Calculated properties

HSE06 run on Mg2AuAg intermetallic in Fm-3m, #225, (110) slab, 9.2 Å thick film (remark: doubtful) finished: E_vac − E_F = 4.00 eV
HSE06 run on TiNbCo2Cu intermetallic in Pmc2_1, #26 (remark: doubtful: the cell and its end members may not have kept one structure) finished: mixing energy relative to Ti2Co2Cu and Nb2Co2Cu in the P4/mbm structure = 7.241 meV per atom
HSE12 run on AsP3 in Pm, #6, atomically thin sheet, 1L finished: computed direct gap E_g,dir = 2.987 eV
PET-MAD-S 1.6 (machine-learned potential) run on Cs2N3Br in P4/mbm, #127 finished: average volume per atom = 27.7 Å^3/atom
SOGGA run on NpAl2 intermetallic in Fd-3m, #227, Ta_{Np}, substituted fraction x = 1/8 finished: DOS near E_F (about ±0.4 eV) = 1.745 states/eV per atom, spin polarization near the Fermi level = 64.48 %, cell spin magnetic moment = 28.69 μB, largest local spin magnetic moment μ_spin = 3.751 μB
PBEsol run on Pd3Te2 (palladium telluride) in R32, #155, (0001) slab, 10.6 Å thick film finished: computed VBM–CBM gap = 0.00 eV
PBEsol run on TaCoSi (tantalum cobalt silicide) in Pnma, #62, Co_{Si}×, supercell size: 24 atoms finished: DOS near E_F (about ±0.4 eV) = 0.606 states/eV per atom
r²SCAN+SOC run on Ta4NbMo3 intermetallic in Pmmm, #47, He_{i}×, 32-atom supercell, elemental reference states (remark: doubtful: it includes the strain energy of another functional's geometry) finished: formation energy E_f = 3.77 eV
PBEsol run on Na2PbGeCl6 in R3 (remark: doubtful) finished: ε_∞ (isotropic average) = 3.917, zero-frequency electronic refractive index (directional average) = 1.979
HSE06 run on SnGeTe2 in Cm, #8, (010) slab, 4.3 Å thick film finished: ionisation energy = 4.70 eV
r²SCAN+D3(BJ) run on Hf3ZrSn2S4Se8 in Cm, #8 finished: mass density = 6.116 g/cm3, nearest-neighbor distance averaged over all atoms = 2.622 Å, cell parameter a = 37.14 Å, cell length b = 3.734 Å, c = 6.458 Å, conventional unit-cell parameter β = 100.0 deg
PBEsol run on Sc3RuCo2Sn3 intermetallic in P-62m, #189, (10-10) slab, 19.2 Å thick film finished: nearest-neighbor distance averaged over all atoms = 2.649 Å, extent of the slab's atomic coordinates along the surface normal = 17.33 Å, shortest interatomic contact = 2.564 Å
HSE06 run on Cd2BiAsO6 in Cmc2_1, #36, V_{O}× (site 2 of 4), supercell size: 40 atoms finished: computed largest eigenvalue gap in the neighborhood of the Fermi level = 3.243 eV, computed highest occupied to lowest unoccupied eigenvalue gap = 3.243 eV
SCAN+rVV10 run on KNaC2 (potassium sodium carbide) in Pnma, #62, (010) slab, 5.4 Å thick film (remark: doubtful: it includes the strain energy of another functional's geometry) finished: E_surf = 0.47 J/m^2
r²SCAN+D3(BJ) run on HfTaV2S8 in P2/m, sheet, 2 layers finished: E_vac − E_F = 5.90 eV
r²SCAN+rVV10 run on InRhBr6 (indium rhodium bromide) in C2, #5, atomically thin sheet, 1L finished: electron band mass = 3.01 m_e
PBEsol run on ScSbTe in I4/mmm, neutral Sb vacancy, 30-atom cell, from the pure elements (remark: doubtful) finished: formation energy E_f = -0.69 eV
PBEsol run on YCoSb2 (yttrium cobalt antimonide) in P4/nmm, #129, V_{Y}×, 32-atom supercell, elemental reference states (remark: doubtful) finished: formation energy E_f = 3.68 eV
HSE06 run on Sc6GeTe5 in C2/m, #12, (010) slab, 6.1 Å thick film finished: DOS near E_F (about ±0.2 eV) = 0.402 states/eV per atom
rVV10 run on Pt2SSe2Te in Cm, #8, Sb_{Te} (site 2 of 2), dopant: Sb, 16.7% finished: DOS near E_F (about ±0.4 eV) = 0.277 states/eV per atom
PET-OMAD-S (machine-learned potential) run on Ga3AlP2Sb2 in P3m1, #156 finished: elastic stiffness constant C44 = 25.73 GPa, isotropic Poisson ratio (VRH) = 0.287, empirically predicted hardness H_V = 4.520 GPa, longitudinal wave velocity of the polycrystalline aggregate = 4.651 km s⁻¹, polycrystalline transverse sound velocity = 2.540 km s⁻¹, Debye temperature derived from elastic moduli = 291.4 K
PET-OMAD-S (machine-learned potential) run on barium hafnium sulfide (BaHfS3) in Cmcm, #63 finished: average volume per atom = 25.5 Å^3/atom
r²SCAN+rVV10 run on TiNiSnS3 (titanium nickel tin sulfide) in P2_1/m, #11, atomically thin sheet, N = 2 layers finished: E_vac − E_F = 4.06 eV
vdW-DF2 run on Ag2HgSiSe3Te in Cm, #8, (010) slab, 8.3 Å thick film (remark: doubtful: it includes the strain energy of another functional's geometry) finished: E_surf = 0.25 J/m^2
BLYP run on KLiCdO2 in C2/m (remark: doubtful) finished: hole eff. mass (directional harmonic avg.) = 2.548 m_e
PET-MAD-S 1.6 (machine-learned potential) run on AuCu3In intermetallic in Imma, #74 (remark: without LO-TO splitting) finished: highest optical phonon frequency at Γ = 226 cm⁻¹
r²SCAN+SOC run on TaMo8 intermetallic in I4/mmm, #139, (110) slab, 13.3 Å thick film finished: E_vac − E_F = 4.54 eV
SG4 run on PdAgCu4Sn2 intermetallic in Pm, #6, V_{Sn}× (site 2 of 2), 32-atom supercell, elemental reference states (remark: doubtful: it includes the strain energy of another functional's geometry) finished: formation energy E_f = 2.43 eV
r²SCAN run on V9S8 in P1, neutral V vacancy (site 9 of 9), 34-atom cell finished: mean outward displacement of first-shell atoms from the defect site = -0.028 Å, largest displacement magnitude among host-lattice atoms = 0.081 Å
vdW-DF2 run on V2WRh in P4/mmm finished: computed VBM–CBM gap = 0.00 eV
r²SCAN-L run on ZrCuGa intermetallic in F-43m, #216, Ti_{Zr}, substituted fraction x = 1/8 finished: DOS near E_F (about ±0.4 eV) = 0.239 states/eV per atom
r²SCAN run on Hf5Si3 (hafnium silicide) in P6_3/mcm, #193, Pb_{Si}, substituted fraction x = 1/12 finished: cell parameter a = 7.910 Å, c = 5.514 Å, mean distance between the dopant and its 11 nearest neighbours = 2.985 Å, relative change in volume per atom = 2.032 %